First-principles data

crystal, system, theory, remark, minimum O(molecule)–Pt(surface) distance [Å], max. Δd/d0 of the molecule's O-H bonds on adsorption [%], net Bader charge on the adsorbed molecule [e]
bare Pt(111), "butylphosphonic acid adsorbed, 1.07 nm² cell", r2SCAN+rVV10, its electronic state is in doubt, 2.14, 3, 0.09